{"formula": "bare monoclinic ZrO2(-111) substrate", "case": "ordered monolayer of the phosphonic acid C11H23O3P (R-PO(OH)2 → RPO3H* + H*, R = undec-10-enyl, H* on a surface anion), 1-molecule cell, 2.25 molecules/nm²", "xc": "rev-vdW-DF2", "remark": "this kind of calculation missed its lab check; such tilts were far too large; protons moved, so the layer isn't quite the equation's product", "θ_tilt of the chains (vs surface normal) [degrees]": 69}
{"formula": "Cu(100) (clean surface)", "case": "ordered monolayer of the phosphonic acid C11H26NO3P (R-PO(OH)2 → RPO3H* + ½ H2, R = 11-aminoundecyl), 1-molecule cell, 3.94 molecules/nm²", "xc": "rev-vdW-DF2", "remark": "this kind of calculation missed its lab check; such tilts were far too large", "θ_tilt of the chains (vs surface normal) [degrees]": 48}
{"formula": "Al(111) (clean surface)", "case": "ordered monolayer of the phosphonic acid C10H6F17O3P (R-PO(OH)2 → RPO3H* + ½ H2, R = 1H,1H,2H,2H-perfluorodecyl), 1-molecule cell, 2.42 molecules/nm²", "xc": "rev-vdW-DF2", "remark": "this kind of calculation missed its lab check; such tilts were far too large", "θ_tilt of the chains (vs surface normal) [degrees]": 56}
{"formula": "bare TiC(100)", "case": "ordered monolayer of the thiol C10H5F17S (R-SH → RS* + ½ H2, R = 1H,1H,2H,2H-perfluorodecyl), 2.68 molecules per nm², 1 per cell", "xc": "rev-vdW-DF2", "remark": "this kind of calculation missed its lab check; such tilts were far too large", "θ_tilt of the chains (vs surface normal) [degrees]": 49}